crystal & case & theory & remark & quadrupole coupling C_Q of ²H [MHz] & field-gradient asymmetry η \\
\hline
low-density amorphous structure of InGaZnO₄ at 5.53 grams per cubic centimetre & H atom (of a hydroxyl; nearest O at 1.002 and 1.70 Å; its O has Ga at 1.90 Å (which has 4 O), Ga at 2.06 Å (5 O)) at an O vacancy holding two H (charge +2; as one H on metal and a hydroxyl; the missing O was bonded to 1 Ga and 2 Zn; nearest metals Ga at 2.1 Å, Zn at 2.2 Å, Zn at 2.5 Å, Zn at 3.3 Å and Ga at 3.9 Å) & HSE06 on r2SCAN geometries & such values missed their lab check, which had only other elements; a learned potential made the glass & 0.188 & 0.08 \\
non-crystalline In-Ga oxide of metal composition In:Ga = 3:1 & H atom (neighbours In at 1.82 Å (which has 5 O), In at 1.86 Å (4 O); nearest O at 2.49 and 2.58 Å) at interstitial H (charge -1; as H on metal; nearest metals In at 1.8 Å, In at 1.9 Å, Ga at 3.1 Å, In at 3.2 Å and In at 3.4 Å) & HSE06 on r2SCAN geometries & such values missed their lab check, which had only other elements; a learned potential made the glass; usually not the lowest form at this charge; includes a lasting rearrangement of the glass & 0.082 & 0.12 \\
a-In–Ga–Zn–O with cation ratio In:Ga:Zn = 2:2:1 & H atom (of a hydroxyl; nearest O at 0.978 and 1.95 Å; its O has Zn at 2.02 Å (which has 4 O), In at 2.12 Å (5 O)) at interstitial H (charge +1; as a hydroxyl; nearest metals Zn at 2.4 Å, In at 2.4 Å, Zn at 2.6 Å, Ga at 2.7 Å and Zn at 2.9 Å) & LAK on r2SCAN geometries & such values missed their lab check, which had only other elements; a learned potential made the glass & 0.253 & 0.12 \\
amorphous In-Ga-Zn oxide (In:Ga:Zn = 1:1:4) & H atom (neighbours Zn at 1.69 Å (which has 3 O), Zn at 1.77 Å (3 O), In at 2.34 Å (4 O); nearest O at 2.73 and 2.75 Å) at an O vacancy holding one H (charge +1; as H on metal; the missing O was bonded to 1 In and 3 Zn; nearest metals Zn at 1.7 Å, Zn at 1.9 Å, In at 2.2 Å, Zn at 2.5 Å and Ga at 3.6 Å) & LAK on r2SCAN geometries & such values missed their lab check, which had only other elements; a learned potential made the glass & -0.041 & 0.87 \\
a-In–Ga–Zn–O with cation ratio In:Ga:Zn = 1:1:2 & H atom (neighbours Zn at 1.70 Å (which has 3 O), In at 1.85 Å (5 O); nearest O at 2.60 and 2.61 Å; H at 2.23 Å) at an O vacancy holding two H (charge 0; as two H on metals; the missing O was bonded to 2 In and 2 Zn; nearest metals Zn at 2.1 Å, Zn at 2.2 Å, In at 2.2 Å, In at 2.5 Å and Zn at 3.5 Å) & LAK on r2SCAN geometries & such values missed their lab check, which had only other elements; a learned potential made the glass & 0.070 & 0.18 \\
amorphous In-Ga-Zn oxide (In:Ga:Zn = 3:1:2) & H atom (neighbours Ga at 1.56 Å (which has 3 O), Zn at 2.13 Å (4 O); nearest O at 2.59 and 2.66 Å) at interstitial H (charge -1; as H on metal; nearest metals Ga at 1.6 Å, Zn at 2.1 Å, In at 3.1 Å, Zn at 3.2 Å and In at 3.3 Å) & HSE06 on r2SCAN geometries & such values missed their lab check, which had only other elements; a learned potential made the glass; usually not the lowest form at this charge; includes a lasting rearrangement of the glass & 0.072 & 0.16 \\
a-In–Ga–Zn–O with cation ratio In:Ga:Zn = 10:1:1 & H atom (of a hydroxyl; nearest O at 0.973 and 2.21 Å; its O has In at 2.11 Å (which has 6 O), In at 2.13 Å (6 O)) at interstitial H (charge +1; as a hydroxyl; nearest metals In at 2.6 Å, In at 2.6 Å, Ga at 2.7 Å, In at 3.1 Å and Zn at 3.2 Å) & LAK on r2SCAN geometries & such values missed their lab check, which had only other elements; a learned potential made the glass & 0.275 & 0.06 \\
non-crystalline In-Zn oxide of metal composition In:Zn = 1:3 & H atom (of a hydroxyl; nearest O at 0.974 and 2.10 Å; its O has Zn at 2.16 Å (which has 4 O), In at 2.25 Å (5 O), Zn at 2.26 Å (5 O)) at interstitial H (charge +1; as a hydroxyl; nearest metals Zn at 2.2 Å, Zn at 2.3 Å, In at 2.7 Å, In at 2.8 Å and Zn at 2.9 Å) & LAK on r2SCAN geometries & such values missed their lab check, which had only other elements; a learned potential made the glass & 0.272 & 0.06 \\
amorphous In-Ga-Zn oxide (In:Ga:Zn = 2:1:1) & H atom (neighbours In at 1.88 Å (which has 4 O), In at 2.26 Å (5 O); nearest O at 2.74 and 2.85 Å) at an O vacancy holding two H (charge +2; as one H on metal and a hydroxyl; the missing O was bonded to 4 In; nearest metals In at 2.0 Å, In at 2.3 Å, In at 2.4 Å, In at 2.7 Å and In at 3.6 Å) & HSE06 on r2SCAN geometries & such values missed their lab check, which had only other elements; a learned potential made the glass & 0.041 & 0.38 \\
non-crystalline Ga₂O₃ & H atom (neighbours Ga at 1.52 Å (which has 3 O); nearest O at 2.38 and 2.58 Å) at interstitial H (charge -1; as H on metal; nearest metals Ga at 1.5 Å, Ga at 2.9 Å, Ga at 2.9 Å, Ga at 3.0 Å and Ga at 3.0 Å) & r2SCAN & such values missed their lab check, which had only other elements; a learned potential made the glass; usually not the lowest form at this charge; includes a lasting rearrangement of the glass & 0.082 & 0.02 \\
a-In–Ga–Zn–O with cation ratio In:Ga:Zn = 1:3:2 & H atom (of a hydroxyl; nearest O at 0.966 and 2.44 Å; its O has Ga at 1.96 Å (which has 5 O), Zn at 2.21 Å (5 O)) at interstitial H (charge -1; as a hydroxyl; nearest metals Ga at 2.4 Å, Zn at 2.6 Å, In at 2.9 Å, Zn at 3.0 Å and Zn at 3.0 Å) & HSE06 on r2SCAN geometries & such values missed their lab check, which had only other elements; a learned potential made the glass; metals trap two of the electrons, and in HSE06 such forms are almost never as stable as charge +1; includes a lasting rearrangement of the glass & 0.301 & 0.08 \\
a-In–Ga–Zn–O with cation ratio In:Ga:Zn = 4:2:3 & H atom (neighbours In at 1.84 Å (which has 4 O), In at 2.05 Å (5 O); nearest O at 2.50 and 2.69 Å) at an O vacancy holding two H (charge +2; as one H on metal and a hydroxyl; the missing O was bonded to 3 In; nearest metals In at 2.0 Å, In at 2.2 Å, In at 2.2 Å, Ga at 3.0 Å and Zn at 3.1 Å) & r2SCAN & such values missed their lab check, which had only other elements; a learned potential made the glass & 0.054 & 0.29 \\
amorphous In-Ga-Zn oxide (In:Ga:Zn = 1:3:6) & H atom (neighbours Ga at 1.64 Å (which has 4 O), Zn at 1.92 Å (4 O); nearest O at 2.42 and 2.48 Å) at interstitial H (charge -1; as H on metal; nearest metals Ga at 1.6 Å, Zn at 1.9 Å, Ga at 2.5 Å, Zn at 3.2 Å and Zn at 3.5 Å) & r2SCAN & such values missed their lab check, which had only other elements; a learned potential made the glass; usually not the lowest form at this charge & 0.048 & 0.73 \\
non-crystalline In-Zn oxide of metal composition In:Zn = 1:1 & H atom (of a hydroxyl; nearest O at 0.997 and 1.60 Å; its O has Zn at 2.01 Å (which has 4 O), In at 2.15 Å (5 O), In at 2.23 Å (7 O)) at interstitial H (charge -1; as a hydroxyl; nearest metals Zn at 2.4 Å, Zn at 2.5 Å, In at 2.5 Å, In at 2.6 Å and In at 2.7 Å) & HSE06 on r2SCAN geometries & such values missed their lab check, which had only other elements; a learned potential made the glass; it may ionize in a larger cell; metals trap two of the electrons, and in HSE06 such forms are almost never as stable as charge +1; includes a lasting rearrangement of the glass & 0.191 & 0.04 \\
a-In–Ga–Zn–O with cation ratio In:Ga:Zn = 1:4:1 & H atom (of a hydroxyl; nearest O at 0.963 and 2.15 Å; its O has Ga at 1.90 Å (which has 5 O), Ga at 2.00 Å (6 O)) at interstitial H (charge -1; as a hydroxyl; nearest metals Ga at 2.4 Å, Ga at 2.4 Å, Ga at 2.5 Å, In at 2.7 Å and In at 2.9 Å) & HSE06 on r2SCAN geometries & such values missed their lab check, which had only other elements; a learned potential made the glass; metals trap two of the electrons, and in HSE06 such forms are almost never as stable as charge +1; includes a lasting rearrangement of the glass & 0.298 & 0.06 \\
non-crystalline In-Zn oxide of metal composition In:Zn = 1:2 & H atom (neighbours Zn at 1.70 Å (which has 3 O), In at 1.97 Å (5 O), In at 2.37 Å (4 O); nearest O at 2.35 and 2.64 Å) at an O vacancy holding one H (charge -1; as H on metal; the missing O was bonded to 2 In and 2 Zn; nearest metals Zn at 1.9 Å, Zn at 2.0 Å, In at 2.2 Å, In at 2.4 Å and Zn at 3.3 Å) & LAK on r2SCAN geometries & such values missed their lab check, which had only other elements; a learned potential made the glass; it may ionize in a larger cell; metals trap two of the electrons, and in HSE06 such forms are almost never as stable as charge +1 & -0.041 & 0.57 \\
a-In–Ga–Zn–O with cation ratio In:Ga:Zn = 2:1:3 & H atom (neighbours Ga at 1.59 Å (which has 3 O), Zn at 1.81 Å (3 O), In at 2.39 Å (4 O); nearest O at 2.58 and 2.65 Å) at an O vacancy holding one H (charge -1; as H on metal; the missing O was bonded to 1 In, 1 Ga and 2 Zn; nearest metals In at 1.9 Å, Ga at 1.9 Å, Zn at 2.4 Å, Zn at 2.4 Å and Zn at 3.4 Å) & LAK on r2SCAN geometries & such values missed their lab check, which had only other elements; a learned potential made the glass; it may ionize in a larger cell; metals trap two of the electrons, and in HSE06 such forms are almost never as stable as charge +1 & 0.078 & 0.39 \\
non-crystalline In₂O₃ & H atom (neighbours In at 1.78 Å (which has 5 O), In at 2.16 Å (4 O); nearest O at 2.42 and 2.60 Å; H at 2.09 Å) at an O vacancy holding two H (charge 0; as two H on metals; the missing O was bonded to 4 In; nearest metals In at 1.8 Å, In at 2.4 Å, In at 2.5 Å, In at 3.1 Å and In at 3.7 Å) & r2SCAN & such values missed their lab check, which had only other elements; a learned potential made the glass & 0.052 & 0.14 \\
amorphous In-Zn oxide (In:Zn = 5:1) & H atom (neighbours Zn at 1.65 Å (which has 3 O), In at 1.90 Å (4 O); nearest O at 2.49 and 2.53 Å) at interstitial H (charge -1; as H on metal; nearest metals Zn at 1.6 Å, In at 1.9 Å, In at 2.9 Å, Zn at 3.1 Å and In at 3.5 Å) & HSE06 on r2SCAN geometries & such values missed their lab check, which had only other elements; a learned potential made the glass; usually not the lowest form at this charge & 0.053 & 0.69 \\
a-In–Ga–Zn–O with cation ratio In:Ga:Zn = 1:2:1 & H atom (of a hydroxyl; nearest O at 0.967 and 2.48 Å; its O has Zn at 1.91 Å (which has 5 O), Ga at 2.02 Å (5 O)) at interstitial H (charge -1; as a hydroxyl; nearest metals Zn at 2.3 Å, Ga at 2.4 Å, Zn at 2.9 Å, In at 2.9 Å and Ga at 3.0 Å) & r2SCAN & such values missed their lab check, which had only other elements; a learned potential made the glass; metals trap two of the electrons, and in HSE06 such forms are almost never as stable as charge +1; includes a lasting rearrangement of the glass & 0.302 & 0.06 \\
a-In–Ga–Zn–O with cation ratio In:Ga:Zn = 4:1:1 & H atom (neighbours Ga at 1.79 Å (which has 4 O), Zn at 2.21 Å (4 O), In at 2.28 Å (5 O); nearest O at 2.48 and 2.54 Å) at an O vacancy holding one H (charge +1; as H on metal; the missing O was bonded to 2 In, 1 Ga and 1 Zn; nearest metals Ga at 2.0 Å, Zn at 2.2 Å, In at 2.4 Å, In at 2.6 Å and In at 2.8 Å) & HSE06 on r2SCAN geometries & such values missed their lab check, which had only other elements; a learned potential made the glass & 0.027 & 0.31 \\
non-crystalline Ga-Zn oxide of metal composition Ga:Zn = 5:1 & H atom (of a hydroxyl; nearest O at 0.970 and 2.34 Å; its O has Ga at 1.89 Å (which has 5 O), Ga at 1.94 Å (3 O)) at interstitial H (charge -1; as a hydroxyl; nearest metals Ga at 2.4 Å, Ga at 2.4 Å, Zn at 2.9 Å, Ga at 2.9 Å and Ga at 3.3 Å) & HSE06 on r2SCAN geometries & such values missed their lab check, which had only other elements; a learned potential made the glass; metals trap two of the electrons, and in HSE06 such forms are almost never as stable as charge +1 & 0.288 & 0.07 \\
a-In–Ga–Zn–O with cation ratio In:Ga:Zn = 5:1:6 & H atom (of a hydroxyl; nearest O at 0.970 and 2.22 Å; its O has Zn at 2.05 Å (which has 4 O), In at 2.37 Å (5 O), In at 2.41 Å (6 O)) at interstitial H (charge -1; as a hydroxyl; nearest metals Zn at 2.4 Å, Zn at 2.5 Å, In at 2.6 Å, In at 2.6 Å and In at 3.1 Å) & LAK on r2SCAN geometries & such values missed their lab check, which had only other elements; a learned potential made the glass; it may ionize in a larger cell; metals trap two of the electrons, and in HSE06 such forms are almost never as stable as charge +1; includes a lasting rearrangement of the glass & 0.291 & 0.04 \\
amorphous Ga-Zn oxide (Ga:Zn = 1:1) & H atom (of a hydroxyl; nearest O at 0.977 and 2.00 Å; its O has Zn at 2.05 Å (which has 4 O), Zn at 2.05 Å (4 O), Ga at 2.19 Å (5 O)) at interstitial H (charge +1; as a hydroxyl; nearest metals Zn at 2.4 Å, Zn at 2.4 Å, Zn at 2.5 Å, Ga at 2.6 Å and Ga at 2.7 Å) & LAK on r2SCAN geometries & such values missed their lab check, which had only other elements; a learned potential made the glass; includes a lasting rearrangement of the glass & 0.257 & 0.07 \\